DFT-HSE06 run on monoclinic NaNiSO4F (space group No. 15) (remark: not the ground state) finished: computed largest gap near E_F = 5.407 eV, computed HOMO-LUMO gap = 5.407 eV, max. atomic spin moment m_s = 1.777 μ_B
DFT-HSE06 run on monoclinic Nb3Ni5Sb5 (space group No. 5) finished: computed largest gap near E_F = 0.707 eV, computed HOMO-LUMO gap = 0.707 eV
HSE12s run on hexagonal KZnSb (space group No. 187), Li(Zn) center, 1 in every 8 substituted (remark: doubtful) finished: computed largest gap near E_F = 1.087 eV, total spin magnetic moment of the cell = 0.000 μ_B, max. atomic spin moment m_s = 0.000 μ_B
DFT-HSE06 run on triclinic MnSb2S4 (space group No. 2) (remark: not the ground state) finished: computed largest gap near E_F = 1.712 eV, computed HOMO-LUMO gap = 1.712 eV, max. atomic spin moment m_s = 4.484 μ_B; vs lab value: MnSb2S4 (phase not stated): band gap 1.0 eV (600 to 750 K, thermal gap, electrical conductivity)
r2SCAN0 run on tetragonal Li2BeSiTe4 (space group No. 82) finished: computed largest gap near E_F = 3.003 eV, computed HOMO-LUMO gap = 3.003 eV
DFT-HSE06 run on rhombohedral Cu3NbSe3Te (space group No. 160), Sb(Te) center, 1 in every 4 substituted finished: computed largest gap near E_F = 1.603 eV, computed HOMO-LUMO gap = 0.000 eV
HISS run on rhombohedral Sc7NiI12 (space group No. 148) (remark: doubtful) finished: computed largest gap near E_F = 1.595 eV
WC run on orthorhombic In5GaP5As (space group No. 25) finished: computed largest gap near E_F = 0.482 eV, computed HOMO-LUMO gap = 0.482 eV
DFT-HSE06 run on cubic YGaF6 (space group No. 225) finished: computed largest gap near E_F = 9.029 eV, computed HOMO-LUMO gap = 9.029 eV
DFT-PBEsol run on monoclinic AgMnBr3 (space group No. 12), neutral Mn(Ag) center, 30-atom simulation cell finished: computed largest gap near E_F = 1.310 eV, computed HOMO-LUMO gap = 0.000 eV
RS-DDH run on Ba4SbBr5 (space group C2/m) finished: computed largest gap near E_F = 3.065 eV, computed HOMO-LUMO gap = 3.065 eV
r2SCAN+D3(BJ)-ATM run on monoclinic La4Y2O9 (space group No. 8), neutral V(La) center (site 1 of 4), 30-atom simulation cell finished: computed largest gap near E_F = 3.130 eV, computed HOMO-LUMO gap = 0.668 eV